DFT results

1. sapphire (Al2O3), point defect C_Al, charge 0, spin 1/2, about C3 symmetry, nucleus: Al with 6 O at 1.83 to 2.12 Å, 3.17 Å from the atom with the most spin, mean of 3 alike: DD-PBE0 on HSE06 geometries (remark: the isotropic part lacks core polarization) isotropic ²⁷Al hyperfine coupling a 12.6 MHz, axial ²⁷Al hyperfine coupling b (A∥ = a + 2b) 1.41 MHz